Calculated properties

With DFT (r2SCAN), we obtain for ScZrAg (space group #12) a mean Bader basin volume (Sc) of 12.9 Å³, a mean Bader basin volume (Zr) of 25.3 Å³ and a mean Bader basin volume (Ag) of 25.3 Å³.
With DFT (r2SCAN), we obtain for Ca$_{3}$Mg$_{2}$Cu$_{7}$ (space group #166) a mean Bader basin volume (Ca) of 14.3 Å³, a mean Bader basin volume (Mg) of 7.2 Å³ and a mean Bader basin volume (Cu) of 21.9 Å³.
With r2SCAN+rVV10, we obtain for Fr$_{2}$K$_{2}$OI$_{2}$ (space group #139) a mean Bader basin volume (Fr) of 45.8 Å³, a mean Bader basin volume (K) of 21.5 Å³, a mean Bader basin volume (O) of 21.5 Å³ and a mean Bader basin volume (I) of 57.5 Å³.
Calculations on La$_{3}$Ni$_{2}$Ga$_{7}$ (space group #166) with DFT (r2SCAN) yield a mean Bader basin volume (La) of 22.4 Å³, a mean Bader basin volume (Ni) of 14.8 Å³ and a mean Bader basin volume (Ga) of 18.8 Å³.
Calculations on Rh$_{4}$Zn$_{3}$Ga (space group #123) with DFT (r2SCAN) yield a mean Bader basin volume (Rh) of 16.1 Å³, a mean Bader basin volume (Zn) of 10.4 Å³ and a mean Bader basin volume (Ga) of 10.8 Å³.
With DFT (r2SCAN), we obtain for YSc$_{2}$SnC (space group #123) a mean Bader basin volume (Y) of 15.6 Å³, a mean Bader basin volume (Sc) of 12.3 Å³, a mean Bader basin volume (Sn) of 42.0 Å³ and a mean Bader basin volume (C) of 18.6 Å³.
With r2SCAN+rVV10, we obtain for Ba$_{2}$Pd (space group #186) a mean Bader basin volume (Ba) of 45.9 Å³ and a mean Bader basin volume (Pd) of 42.9 Å³.
Calculations on Zr9Cu2P4 (space group P4/mbm) with DFT (r2SCAN) yield a mean Bader basin volume (Zr) of 17.0 Å³, a mean Bader basin volume (Cu) of 16.3 Å³ and a mean Bader basin volume (P) of 21.3 Å³.
With r2SCAN+U, we obtain for Fe$_{3}$Al$_{5}$O$_{12}$ (space group #12) a mean Bader basin volume (Fe) of 9.3 Å³, a mean Bader basin volume (Al) of 3.2 Å³ and a mean Bader basin volume (O) of 12.8 Å³.
With DFT (r2SCAN), we obtain for Au5Zn4Bi (space group P4/mmm) a mean Bader basin volume (Au) of 20.7 Å³, a mean Bader basin volume (Zn) of 11.4 Å³ and a mean Bader basin volume (Bi) of 24.7 Å³.
Calculations on ordered LaIr$_{2}$Sn$_{0.5}$Ge$_{1.5}$ (space group #115) with DFT (r2SCAN) yield a mean Bader basin volume (La) of 20.4 Å³, a mean Bader basin volume (Ir) of 22.6 Å³, a mean Bader basin volume (Sn) of 17.3 Å³ and a mean Bader basin volume (Ge) of 15.1 Å³.
Calculations on AuSn$_{2}$S (space group #166) with DFT (r2SCAN) yield a mean Bader basin volume (Au) of 25.9 Å³, a mean Bader basin volume (Sn) of 20.6 Å³ and a mean Bader basin volume (S) of 24.4 Å³.
With DFT (r2SCAN), we obtain for ordered Hf$_{2}$CSe$_{0.5}$S$_{0.5}$ (space group #187) a mean Bader basin volume (Hf) of 12.5 Å³, a mean Bader basin volume (C) of 14.5 Å³, a mean Bader basin volume (Se) of 23.0 Å³ and a mean Bader basin volume (S) of 20.9 Å³.
With DFT (r2SCAN), we obtain for Ca$_{2}$Rh$_{5}$SnSi$_{2}$ (space group #127) a mean Bader basin volume (Ca) of 12.1 Å³, a mean Bader basin volume (Rh) of 20.0 Å³, a mean Bader basin volume (Sn) of 19.2 Å³ and a mean Bader basin volume (Si) of 10.8 Å³.
Calculations on TiVCAs (space group #187) with DFT (r2SCAN) yield a mean Bader basin volume (Ti) of 8.8 Å³, a mean Bader basin volume (V) of 8.9 Å³, a mean Bader basin volume (C) of 12.4 Å³ and a mean Bader basin volume (As) of 19.8 Å³.
Calculations on Zr$_{2}$CuZn$_{3}$ (space group #25) with DFT (r2SCAN) yield a mean Bader basin volume (Zr) of 15.4 Å³, a mean Bader basin volume (Cu) of 16.9 Å³ and a mean Bader basin volume (Zn) of 17.4 Å³.
With r2SCAN+rVV10, we obtain for Na$_{2}$Pb$_{3}$ThTe$_{6}$ (space group #12) a mean Bader basin volume (Na) of 10.2 Å³, a mean Bader basin volume (Pb) of 27.5 Å³, a mean Bader basin volume (Th) of 24.4 Å³ and a mean Bader basin volume (Te) of 46.0 Å³.
Calculations on MnFeCoAl (space group #216) with DFT (r2SCAN) yield a mean Bader basin volume (Mn) of 11.0 Å³, a mean Bader basin volume (Fe) of 15.6 Å³, a mean Bader basin volume (Co) of 15.0 Å³ and a mean Bader basin volume (Al) of 6.1 Å³.
With r2SCAN+U+rVV10, we obtain for Rb$_{3}$Ag$_{2}$NiBr$_{9}$ (space group #164) a mean Bader basin volume (Rb) of 28.7 Å³, a mean Bader basin volume (Ag) of 16.8 Å³, a mean Bader basin volume (Ni) of 11.1 Å³ and a mean Bader basin volume (Br) of 34.1 Å³.
With r2SCAN+rVV10, we obtain for Tl$_{6}$SI$_{4}$ (space group #128) a mean Bader basin volume (Tl) of 32.6 Å³, a mean Bader basin volume (S) of 27.1 Å³ and a mean Bader basin volume (I) of 44.5 Å³.
Calculations on 9R-barium ruthenate with DFT (r2SCAN) yield a mean Bader basin volume (Ba) of 22.2 Å³, a mean Bader basin volume (Ru) of 10.3 Å³ and a mean Bader basin volume (O) of 12.2 Å³.
With DFT (r2SCAN), we obtain for Sr$_{2}$SnGe$_{2}$ (space group #65) a mean Bader basin volume (Sr) of 20.6 Å³, a mean Bader basin volume (Sn) of 42.3 Å³ and a mean Bader basin volume (Ge) of 28.8 Å³.
Calculations on Ti2MnIr (space group P4/mmm) with DFT (r2SCAN) yield a mean Bader basin volume (Ti) of 9.2 Å³, a mean Bader basin volume (Mn) of 15.1 Å³ and a mean Bader basin volume (Ir) of 22.3 Å³.
Calculations on Ti$_{3}$Ta$_{2}$B$_{6}$ (space group #65) with DFT (r2SCAN) yield a mean Bader basin volume (Ti) of 8.9 Å³, a mean Bader basin volume (Ta) of 13.9 Å³ and a mean Bader basin volume (B) of 9.7 Å³.
Calculations on Pd4CuAs2 (space group P4/mmm) with DFT (r2SCAN) yield a mean Bader basin volume (Pd) of 16.6 Å³, a mean Bader basin volume (Cu) of 11.3 Å³ and a mean Bader basin volume (As) of 15.4 Å³.
Calculations on TlNp$_{2}$Br$_{8}$ (space group #2) with r2SCAN+U yield a mean Bader basin volume (Tl) of 32.9 Å³, a mean Bader basin volume (Np) of 20.5 Å³ and a mean Bader basin volume (Br) of 33.5 Å³.
With DFT (r2SCAN), we obtain for PdCuZn$_{6}$ (space group #166) a mean Bader basin volume (Pd) of 17.5 Å³, a mean Bader basin volume (Cu) of 13.6 Å³ and a mean Bader basin volume (Zn) of 12.9 Å³.
Calculations on Ta$_{2}$MnFeIr$_{2}$Zn$_{2}$ (space group #115) with DFT (r2SCAN) yield a mean Bader basin volume (Ta) of 13.5 Å³, a mean Bader basin volume (Mn) of 12.0 Å³, a mean Bader basin volume (Fe) of 12.1 Å³, a mean Bader basin volume (Ir) of 21.1 Å³ and a mean Bader basin volume (Zn) of 11.6 Å³.
With r2SCAN+U+rVV10, we obtain for Tl$_{3}$CrBr$_{6}$ (space group #14) a mean Bader basin volume (Tl) of 30.9 Å³, a mean Bader basin volume (Cr) of 10.3 Å³ and a mean Bader basin volume (Br) of 35.1 Å³.
With DFT (r2SCAN), we obtain for LaMg$_{11}$Pt (space group #12) a mean Bader basin volume (La) of 29.1 Å³, a mean Bader basin volume (Mg) of 14.5 Å³ and a mean Bader basin volume (Pt) of 72.2 Å³.
With DFT (r2SCAN), we obtain for LaAcH$_{6}$ (space group #166) a mean Bader basin volume (La) of 20.0 Å³, a mean Bader basin volume (Ac) of 22.2 Å³ and a mean Bader basin volume (H) of 8.4 Å³.
Calculations on ScNi$_{5}$ (space group #191) with DFT (r2SCAN) yield a mean Bader basin volume (Sc) of 10.7 Å³ and a mean Bader basin volume (Ni) of 12.8 Å³.